crystal  symmetry  functional  bulk modulus [GPa]
rhombohedral AlBP₂  R3m  r2SCAN+D3(BJ)  111